Calculations on the barium lead fluoride Ba2PbF6 [Immm, no. 71] with HSE06 yield a longest Pb bond length in the first coordination shell of 2.618 angstrom.